r²SCAN+U+rVV10 run on WI2Cl2 in #65 finished: ΔH_f = -0.5 eV/atom
r2SCAN run on Ba2PdZn3Ge4 in #115 finished: absorptive part of the interband relative permittivity at 0.5 eV = 67, absorptive part of the interband relative permittivity at 0.75 eV = 52, absorptive part of the interband relative permittivity at 1 eV = 37, absorptive part of the interband relative permittivity at 1.25 eV = 15, absorptive part of the interband relative permittivity at 1.5 eV = 11, absorptive part of the interband relative permittivity at 2 eV = 14
r²SCAN+rVV10 run on BaAgAuTe2 in #67 finished: electron DOS mass m_de = 0.90 m_0, CB effective density of states at 300 K = 2.1e+19 cm⁻³, energy separation between the two lowest conduction bands = 0.17 eV, effective mass of holes = 0.35 m_0, hole DOS mass m_dh = 0.42 m_0, effective valence band density of states (300 K) = 6.9e+18 cm⁻³
r2SCAN run on Na5PaO5 in #12 finished: r2SCAN band gap without spin-orbit coupling = 2.94 eV
r²SCAN+rVV10 run on Sr4Se3 in #166 finished: mean atoms-in-molecules (AIM) charge on Sr = 1.34 e, mean atoms-in-molecules (AIM) charge on Se = -1.54 e
r²SCAN+rVV10 shifted to the HSE06 gap run on NaTlCa2Br6 in #146 finished: refractive index at 589 nm (E ⊥ c) = 1.88, refractive index at 589 nm for light polarized along c = 1.85
r2SCAN run on Sr2Pd2Sn3 in #12 finished: minimum palladium–tin bond distance d_min = 2.74 Å, minimum strontium–palladium bond distance d_min = 3.15 Å
r2SCAN run on SrPd2In in #59 finished: C11 = 126 GPa, C12 = 34.3 GPa, C13 = 30.5 GPa, C22 = 74.7 GPa, C23 = 35.2 GPa, C33 = 72.2 GPa
r2SCAN run on HfMn2 in P63/mmc finished: DOS(E_F) = 0.69 per eV per atom
r2SCAN run on BaZrSi2O7 in #5 finished: computed a_V (lowest direct gap) = -6.78 eV, bulk modulus under hydrostatic loading = 127 GPa
r2SCAN run on Mg5Ni6Si in #71 finished: Bader volume averaged over Mg sites = 5.3 Å^3, Bader volume averaged over Ni sites = 19.7 Å^3, Bader volume averaged over Si sites = 13.1 Å^3
r2SCAN run on NiMnS3 in #148 finished: total magnetic moment per atom = 0.2 μ_B/atom
HSE06 run on Zn2BeCl6 in #15 finished: computed band gap E_g = 6.1 eV
r2SCAN run on BaAg2GaS4 in #23 finished: reflectance at a wavelength of 450 nm = 18 %, reflectance at a wavelength of 550 nm = 13 %, reflectance at a wavelength of 633 nm = 15 %, reflectance at a wavelength of 650 nm = 15 %
r2SCAN run on Y5NiAg4 in #123 finished: minimum yttrium–nickel bond distance d_min = 2.98 Å, minimum yttrium–silver bond distance d_min = 3.12 Å
r²SCAN shifted to the HSE06 gap run on Ga3SiCN3 in #6 finished: refractive index along the b axis at 589 nm = 2.32, refractive index at 589 nm for light polarized along c = 2.33, refractive index for 589 nm light polarised parallel to the a-axis = 2.36